First-principles data

With transition-state theory with Eckart tunneling on ωB97M-V//ωB97X-D3(BJ), we obtain for the gas-phase reaction between WOCl4 and SiH4 yielding the addition product W(SiH3)(OH)Cl4 (remark: not checked against measurements; may be far slower at low pressure) a log₁₀ reaction probability per collision (100 °C, high-pressure limit) of -32.0, a log₁₀ reaction probability per collision (200 °C, high-pressure limit) of -26.3, a log₁₀ reaction probability per collision (300 °C, high-pressure limit) of -22.4 and a log₁₀ reaction probability per collision (400 °C, high-pressure limit) of -19.6.

Calculations on the reaction CH3O* + NH3* → CH3OH* + NH2* on N-terminated ε-TaN(10-11) with harmonic transition-state theory on RPBE//rev-vdW-DF2 yield a log10 of the forward rate constant in s⁻¹ at 200 °C, per site at unit coverages of -0.9, a log10 of the forward rate constant in s⁻¹ at 300 °C, per site at unit coverages of 1.4, a log10 of the forward rate constant in s⁻¹ at 400 °C, per site at unit coverages of 2.9 and a base-10 logarithm of the per-site reverse rate constant in s⁻¹ at 300 °C and unit coverages of 5.7.